DFT results

Crystal & Symmetry & Case & Functional & Remark & Result \\
\hline
the reaction CO2* → CO* + O* on Al-terminated D023-ZrAl3(110) & - & - & r2SCAN+rVV10//rev-vdW-DF2 & the same calculation in rev-vdW-DF2 missed its lab check & activation barrier from the adsorbed reactant 0.20 eV; energy of the transition state relative to the gas-phase reactant -0.85 eV \\
bond cleavage in SiHCl3* forming SiHCl2* + Cl* on Si-terminated tetragonal MoSi2(112) after preadsorption of 8.1 Cl atoms nm⁻² & - & surface cell area 1.24 nm² & harmonic transition-state theory on RPBE//rev-vdW-DF2 & the layer has a lower arrangement that the search missed; the surface itself rearranges; the layer rearranges into a higher form than its reference, and a lower one may exist; may include a further rebuilding of the surface & log10 of the reaction probability per collision from the gas (300 °C, if the layer doesn't block it) -39.8 \\
bare (1-102) surface of α-Al2O3 & - & C atom (in C2H5S; bonded to 3 H and C) of reacted EtSH (split into C2H5S (on Al) and H (on O)), adsorbed at a surface density of 0.82 × 10¹⁴ per cm² & HSE06 ΔSCF on r2SCAN+rVV10 geometries & not checked against measurements; other products may be lower & core-level C 1s binding-energy shift (relative to C bonded to 3 H and C in gaseous EtSH) -0.92 eV \\
amorphous InGaZnO4 with 6.9 OH per nm² & - & Cl atom (in Cl2Si; bonded to Si; one of 2 alike) of the adsorbed product of the step O-H* + O-SiCl3* → (O)2SiCl2* + HCl (earlier: SiCl4 binds at O-H and loses Cl as HCl), coverage 0.86 per nm² & r2SCAN+rVV10 & one small patch, and a learned potential made the glass; the surface is metastable, as it has a lower form; the product may have lower forms & bond length Cl-Si 2.03 Å; height above the adsorbate-free surface's top heavy atom 2.1 Å \\
GaAs & F-43m & Sn on Ga's site at the As core of the perfect 60° dislocation, Burgers vector 1/2⟨110⟩, line along ⟨110⟩, glide plane (111), core structure: glide set, with a 5/7 ring and a single period, one defect per 16.0 Å of line & HSE06 on r2SCAN geometries & not checked against measurements & most stable charge state (at the core, Fermi level at mid-gap) 1 e; most stable charge state (in the bulk, Fermi level at mid-gap) 1 e \\
complex of one oxygen vacancy and 2 hydrogen atoms near the interface of Al2O3 on GaN(0001) & - & 1.1 Å into amorphous Al2O3 from interface 1 (Ga face, (0001), of GaN) & r2SCAN meta-GGA & one site in one model; the passivant doesn't stay bonded at the defect; includes a wider rearrangement of the stack; the same calculation in HSE06 missed its lab check & transition level above valence band of GaN (+4/+2) 0.24 eV \\
a bilayer of GaSe-type Ga2SSe (S-Ga-Ga-Se from the bottom) on GaS in AbbA BccB stacking & - & sites lettered from the bottom, anions in capitals, strained to a common lattice & optB86b-vdW & not checked against measurements & electrostatic potential step (vacuum above minus below) 238.2 mV; interlayer shear mode of rigid layers 15.8 cm-1; interlayer breathing mode of rigid layers 28.9 cm-1 \\
baddeleyite-type HfO2 & - & complex of W at the Hf position and a H interstitial (W_Hf–H_i), charge 0, spin 1/2, about C1 symmetry, nucleus: Hf with 7 O at 2.04 to 2.25 Å, 3.31 Å from the atom with the most spin & PBEsol on HSE06 geometries & hardly checked against measurements for such a metal; the isotropic part lacks core polarization & isotropic ¹⁷⁷Hf hyperfine coupling a 7.54 MHz; axial ¹⁷⁷Hf hyperfine coupling b (A∥ = a + 2b) 0.38 MHz \\
bare CoSi2(111), ending in a Si-Co-Si trilayer & - & ordered monolayer of the phosphonic acid C6H7O3P (R-PO(OH)2 → RPO3H* + ½ H2, R = phenyl), 3.28 molecules per nm², 2 per cell & rev-vdW-DF2 & not checked against measurements & work function of the uncoated surface 5.32 eV \\
bond-breaking step H2O* → OH* + H* on iodine-precovered molybdenum (110), 6.2 I nm⁻² & - & surface cell area 1.12 nm² & harmonic transition-state theory on RPBE//rev-vdW-DF2 & - & log10 of the forward rate constant in s⁻¹ (200 °C) 6.3; log10 of the forward rate constant in s⁻¹ (300 °C) 7.4; log10 of the forward rate constant in s⁻¹ (400 °C) 8.2; log10 of the backward rate constant in s⁻¹ (300 °C, per site at unit coverages) -0.4 \\
amorphous Ga-Zn oxide (Ga:Zn = 5:1) & - & O atom (neighbours Ga at 1.85 Å (which has 5 O), Ga at 1.90 Å (3 O), Zn at 1.97 Å (5 O); 3.24 Å from the defect) at an O vacancy (charge 0; the missing O was bonded to 3 Ga; nearest metals Ga at 1.5 Å, Ga at 1.7 Å, Ga at 2.9 Å, Ga at 3.0 Å and Zn at 3.5 Å), 1 eV broadening, energy scale calibrated to ZnO's measured peak & r2SCAN with half a core hole & such values missed their lab check; a learned potential made the glass & onset of the O K-edge absorption (where the cross-section reaches 0.25 Mb) 532.26 eV; centroid of the O K-edge absorption (over 528 to 548 eV) 539.22 eV; peak energy of the O K-edge absorption (1st of 3 peaks) 534.7 eV; peak energy of the O K-edge absorption (2nd of 3 peaks) 538.8 eV; peak energy of the O K-edge absorption (3rd of 3 peaks) 546.5 eV \\
Al2SiO5/GaN(0001) interface & - & Ga atom (bonded to 4 N at 1.86 to 1.98 Å; 1.9 Å from the defect's centre; 1.7 Å into the GaN from the interface at the N face (000-1) of GaN) at an N dangling bond (backed by three Ga) (charge -1; 1.1 Å into the GaN from the interface at the N face (000-1) of GaN) in a stack & PBEsol ΔSCF on HSE06 geometries & atoms' shifts narrowly missed their lab check; one small model of the interface & core-level Ga 2p binding-energy shift (relative to the same atom without the defect) -0.93 eV; initial-state part of the Ga 2p shift (relative to the same atom without the defect) -0.89 eV; final-state (screening) part of the Ga 2p shift (relative to the same atom without the defect) -0.04 eV \\
zinc-blende ZnS(110) with 1 ML of H2S (one per surface Zn), one-third dissociated into SH and H & - & band of the wag of SH2 bonded to Zn (the lower in wavenumber of 2 such; 2 modes per cell) at the reacting site before the step S-H* + SiMe3(NMe2) → S-SiMe3* + HNMe2, cell area 1.2 nm² & r2SCAN+rVV10 & not checked against measurements & infrared intensity (per cell, field normal to the surface) 3.0 km/mol \\
hydroxylated wurtzite ZnO(0001), with 5.6 bridging OH per nm² & - & C atom (in C4H10AlO; bonded to 3 H and Al) of the adsorbed product of the step O-H* + AlMe2(OiPr) → O-AlMe(OiPr)* + CH4, coverage 0.92 per nm² & HSE06 ΔSCF on r2SCAN+rVV10 geometries & its lab check passed, but had no case like this; the slab has an unscreened polarization field; the slab's own field lowers the top's lines by roughly 0.2 eV against the substrate's; the product may have lower forms & core-level C 1s binding energy (from the vacuum level of the adsorbate-free surface, calibrated to one measured line) 286.68 eV \\
PtAl2 & Fm-3m & Pd at the Al position (Pd_Al), chemical-potential range limited by precipitation of the pure elements or by vacancies forming spontaneously, without other compounds as competing phases & PBEsol on r2SCAN geometries & not checked against measurements & solution energy (Pt-rich, Pd from bulk Pd) -0.30 eV; solution energy (Al-rich, Pd from bulk Pd) 1.00 eV \\
Ru substituting for Cu at the coincidence interface of Al-terminated θ-CuAl2(001) with N-terminated WC-type TaN(0001) & - & one solute atom per 1.08 nm², matched at 3:15 surface cells, rotated by 15°, TaN strained by 0.1% and -3.7% & DFT (PBEsol) & the same calculation in r2SCAN missed its lab check; an idealized interface, with no sites tried inside the TaN; the fracture surfaces are metastable; the conductor would break within itself first & Rice-Wang change in the work of separation per solute atom (negative if embrittling) (solute on the CuAl2 fracture surface) -0.24 eV \\
amorphous Ga-Zn oxide (Ga:Zn = 2:1) & - & O atom (bonded to 2 Ga and 1 Zn at 1.80 to 2.01 Å), defect-free, quenched sample 6 & r2SCAN with semicore states & such values missed their lab check; a learned potential made the glass & quadrupole coupling C_Q of ¹⁷O 5.89 MHz \\
Ta3N5 & Cmcm & Ir at the Ta position (Ir_Ta), occupying 8f with 6 N neighbours at an average 2.09 Å & r2SCAN with HSE06 band edges & a charge may not be stable; a further charge may be stable & highest stable charge 6 e \\
sinoite (Si2N2O) & - & complex of C at the N position and a N-on-O antisite (C_N–N_O), charge +1, spin 1/2, about C1 symmetry, nucleus: Si with 3 N at 1.65 to 1.71 Å and 1 C at 1.83 Å, 1.71 Å from the atom with the most spin & HSE06 hybrid DFT & - & net spin on the atom (in its Voronoi cell) 0.036 electrons; net s spin on the atom (in its PAW sphere) -0.001 electrons; net p spin on the atom (in its PAW sphere) 0.017 electrons; net d spin on the atom (in its PAW sphere) 0.006 electrons \\
the product complex of the gas-phase silylation Mo(N(CH3)2)4 + SiH2Cl2 → Mo(N(CH3)2)3(SiHCl2) + HN(CH3)2 & - & singlet & PW6B95-D3(BJ)//ωB97X-D3(BJ) & not checked against measurements & enthalpy at 298 K relative to the separated reactants -27.5 kJ/mol \\
amorphous Ga-Zn mixed oxide with a molar Ga-to-Zn ratio of 1:1 & - & Ga atom (bonded to 4 O; 2.99 Å from the defect) at interstitial H (charge -1; as H on metal; nearest metals Zn at 1.6 Å, Zn at 1.6 Å, Ga at 2.7 Å, Ga at 3.0 Å and Ga at 3.4 Å) & HSE06 on r2SCAN geometries & such values missed their lab check; a learned potential made the glass; usually not the lowest form at this charge; includes a lasting rearrangement of the glass & quadrupole coupling C_Q of ⁷¹Ga 17.8 MHz \\
interstitial H near the interface of nitrided SiO2 on Si0.75Ge0.25(110) strained to Si & - & in Si0.75Ge0.25, 9.5 Å from interface 1, bonds to 2 Si in charge state +1, to 1 Si in charge state -1 & HSE06 hybrid DFT & one site in one model; this method missed its lab check & effective correlation energy U (charge 0) -0.44 eV \\
Cd-doped GaAlAs2 (P-4m2, 1.4×10²¹ cm⁻³, 12.5% of Ga sites substituted) & - & ordered alloy, periodic dopants in charge state q = 0, undoped lattice parameters from r2SCAN, w/o SOC & r2SCAN meta-GGA & the same calculation in HSE06 missed its lab check & rise of the absorption edge (undoped host with as many holes in rigid bands) 0.392 eV; optical effective mass (undoped host with as many holes in rigid bands) 0.510 m_e; unscreened plasma energy (undoped host with as many holes in rigid bands) 1.92 eV \\
one Ag atom filling a single Al vacancy in the top atomic layer of the Al-terminated (100) facet of NiAl & - & - & r2SCAN+rVV10 on rescaled rev-vdW-DF2 geometries & the same calculation in rev-vdW-DF2 missed its lab check on pure metals; the clean slab may be magnetic & substitution energy (Ag taken from solid Ag, Al returned to solid Al) 0.19 eV \\
extra Pb atom in OSG (SiCOH) in which one quarter of the bridges are CH2 & - & charge state 0, averaged over cells & r2SCAN meta-GGA & not checked against measurements; the glass is a bond-switching model; a lower path may be missing & barrier to migrate 10 Å from its lowest site 1.95 eV \\
orthorhombic (Pca2_1) Hf0.5Zr0.5O2(001) ferroelectric capacitor with W(110) electrodes at zero bias & - & 8 cation planes thick, ordered alloy, bcc W strained to fit the film, abrupt single-domain model, polarization counted from cubic fluorite, with V in place of all the outermost cations and 1/2 O added for each outermost cation at its top interface, polarized toward the top interface, planes counted from the interface that the polarization points away from & r2SCAN+rVV10 & not checked against measurements & out-of-plane polar cation-anion offset in cation plane 2 0.31 Å; out-of-plane polar cation-anion offset in cation plane 3 0.32 Å; out-of-plane polar cation-anion offset in cation plane 4 0.32 Å; out-of-plane polar cation-anion offset in cation plane 5 0.33 Å; out-of-plane polar cation-anion offset in cation plane 6 0.34 Å; out-of-plane polar cation-anion offset in cation plane 7 0.35 Å \\
H2SO4-mediated Ga–N bond scission in the GaN model cluster Ga(OH)2(H2O)-NHGa(OH)2(H2O) in water & - & explicit solvation by 3 extra waters, 1 molar etchant in preassociated form, bond from metal to entering group formed first & LC-ωPBE-D3(BJ)/SMD//B3LYP-D4 & this method missed its lab check; the change with temperature is unreliable; the metal has fewer neighbors than in many solids, so may react far more easily than its film; the metal may hold too few waters; ωB97M-V's barriers on metals are below measured ones; forms with a further bridge, which can be much lower, were left out & log10 of the Eyring rate per bond in s⁻¹ (80 °C, 1 mol/L of preassociated etchant) 1.6; log10 of the Eyring rate per bond in s⁻¹ (160 °C, 1 mol/L of preassociated etchant) 3.9 \\
As vacancy with added F near the interface of Al2O3 on cation-terminated In0.5Ga0.5As(001) & - & 2.0 Å below interface 1 on the In0.5Ga0.5As side, top Al2O3/cation-terminated In0.5Ga0.5As(001) interface & HISS & one site in one model; one charge is only metastable; the same calculation in HSE06 missed its lab check & transition level above valence band of In0.5Ga0.5As (0/-1) 1.68 eV; transition level above valence band of In0.5Ga0.5As (0/-2) 1.40 eV; transition level above valence band of In0.5Ga0.5As (-1/-2) 1.11 eV \\
Ta4N3 & I4/mmm & vanadium at the Ta position, rocksalt superstructure with ordered vacancies, minimum over the inequivalent sites & RPBE on r2SCAN geometries & not checked against measurements & solution energy (against bulk V and bulk Ta) -0.10 eV \\
(2×1) Si(100) with one hydrogen atom chemisorbed on each atom of the surface dimers & - & etch step (*Si)2(*SiH)SiH + H2O2(g) → (*Si)(*SiH)SiH(OH) + *Si(OH) (H2O2 breaking the Si-Si back bond; doped with P; P in place of a subsurface Si, two bonds from the site), 1.18 nm² surface cell & rev-vdW-DF2//r2SCAN+rVV10 & not checked against measurements; a state is metallic, and so sensitive to the k-mesh; for very heavy doping, and the dopant's effect is uncertain by about 0.1 eV & reaction energy (from the separated reactants to the product) -3.78 eV \\
Hf0.5Zr0.5O2 + 3.12 at.% Sc + 3.12 at.% P (cation basis), orthorhombic Pbca, antipolar & - & fully relaxed Hf15Zr15ScPO64 supercell, one special quasi-random structure & r2SCAN meta-GGA & not checked against measurements & energy relative to the polar Pca21 phase 0.2 meV per formula unit \\
the reaction Ir(CH2CHCH2)(CO)3* + O* → Ir(CH2CHCH)(CO)3* + OH* on Ir(111) precovered with 7.4 O per nm² & - & 1.61 nm² cell & r2SCAN+rVV10//rev-vdW-DF2 & the same calculation in rev-vdW-DF2 missed its lab check on clean surfaces' barriers; a ligand is bound by another atom than usual; an adsorbed state may be short-lived; the barrier may be far too high, as the path may not begin at the reactant's lowest pose & activation barrier from the separately adsorbed reactants 1.75 eV \\